DFT results

PET-OMat-S (machine-learned potential) gives rutile SnO2 (P42/mnm) (-1% uniaxial strain along [001]) an E<sub>strain</sub> of 1.129 meV atom⁻¹ and a uniaxial stress (tension positive) of -2.899 GPa. LDA predicts that TiMoSTe<sub>3</sub> (P3m1) (uniaxial strain ε = -0.75% along [0001]) has an E<sub>strain</sub> of 0.191 meV atom⁻¹ and a uniaxial stress (tension positive) of -0.367 GPa. SevenNet-l3i5 (machine-learned potential) gives CaMnTe<sub>2</sub> (C2/m) (uniaxial strain ε = -2.25% along [010]) an E<sub>strain</sub> of 2.406 meV atom⁻¹ and a uniaxial stress (tension positive) of -1.197 GPa. PBE+D3(BJ) predicts that 4H-SnS<sub>2</sub> (under biaxial strain of +0.8% in the (0001) plane) has an E<sub>strain</sub> of 1.308 meV atom⁻¹ and an average in-plane stress (σ<sub>xx</sub> + σ<sub>yy</sub>)/2 (tensile > 0) of 1.141 GPa. SevenNet-0+D3(BJ) (machine-learned potential) predicts that ordered Ga<sub>0.5</sub>Al<sub>0.5</sub>As (P3m1) (under biaxial strain of -1% in the (0001) plane) has an E<sub>strain</sub> of 1.909 meV atom⁻¹ and an average in-plane stress (σ<sub>xx</sub> + σ<sub>yy</sub>)/2 (tensile > 0) of -1.350 GPa. PET-MAD-S 1.6 (machine-learned potential) predicts that ordered Ta<sub>0.5</sub>Nb<sub>0.5</sub>N (P-6m2) (under biaxial strain of +3% in the (0001) plane) has an E<sub>strain</sub> of 35.93 meV atom⁻¹ and an average in-plane stress (σ<sub>xx</sub> + σ<sub>yy</sub>)/2 (tensile > 0) of 17.64 GPa. r2SCAN predicts that ordered BaS<sub>0.5</sub>Te<sub>0.5</sub> (R-3m) (under biaxial strain of -0.75% in the (0001) plane) has an E<sub>strain</sub> of 0.891 meV atom⁻¹ and an average in-plane stress (σ<sub>xx</sub> + σ<sub>yy</sub>)/2 (tensile > 0) of -0.452 GPa. PET-OMAD-S+D3(BJ) (machine-learned potential) predicts that LiSbO<sub>2</sub> (Pmma) (+3% biaxial strain in (001), no Poisson relaxation) (remark: doubtful: it relaxed to a cell whose proportions differ from the given one's by over 8%) has an E<sub>strain</sub> of 12.86 meV atom⁻¹ and an average in-plane stress (σ<sub>xx</sub> + σ<sub>yy</sub>)/2 (tensile > 0) of 5.421 GPa. PBE predicts that Hf4NbN5 (I4/mmm) (+2.4% biaxial strain in the (100) plane) has an E<sub>strain</sub> of 19.52 meV atom⁻¹ and an average in-plane stress (σ<sub>xx</sub> + σ<sub>yy</sub>)/2 (tensile > 0) of 11.07 GPa. PET-OMAD-S+D3(BJ) (machine-learned potential) gives LiAg<sub>3</sub>O<sub>2</sub> (Ibam) (under +1.12% shear between [010] and [001]) an E<sub>strain</sub> of 0.146 meV atom⁻¹ and a shear component of the stress tensor of 0.317 GPa. PET-MAD-S 1.6 (machine-learned potential) gives eta2-AlCu (+2.4% biaxial strain in (100), no Poisson relaxation) an E<sub>strain</sub> of 12.98 meV atom⁻¹ and an average in-plane stress (σ<sub>xx</sub> + σ<sub>yy</sub>)/2 (tensile > 0) of 6.056 GPa. PBEsol gives ordered Cd<sub>0.5</sub>Hg<sub>0.5</sub>Se<sub>0.5</sub>Te<sub>0.5</sub> (Pmm2) (under +1.8% shear between [001] and [010]) an E<sub>strain</sub> of 0.603 meV atom⁻¹ and a shear component of the stress tensor of 0.351 GPa. RPBE gives ordered Mg<sub>0.5</sub>Zn<sub>0.5</sub>O (R3m) (under biaxial strain of +2.4% in the (0001) plane) an E<sub>strain</sub> of 9.973 meV atom⁻¹ and an average in-plane stress (σ<sub>xx</sub> + σ<sub>yy</sub>)/2 (tensile > 0) of 5.242 GPa. SevenNet-0 (machine-learned potential) gives CrCl<sub>2</sub> (Pnn2) (-2.4% biaxial strain in (001), no Poisson relaxation) an E<sub>strain</sub> of 3.807 meV atom⁻¹ and an average in-plane stress (σ<sub>xx</sub> + σ<sub>yy</sub>)/2 (tensile > 0) of -0.987 GPa. PBE+D3(BJ) gives CuAu-ordered GaAs<sub>0.5</sub>Sb<sub>0.5</sub> (P-4m2) (uniaxial strain ε = +4.5% along [001]) an E<sub>strain</sub> of 12.62 meV atom⁻¹ and a uniaxial stress (tension positive) of 3.140 GPa. PBEsol gives zinc-blende AlP (F-43m) (+1.5% uniaxial strain along [001]) an E<sub>strain</sub> of 1.212 meV atom⁻¹ and a uniaxial stress (tension positive) of 1.296 GPa.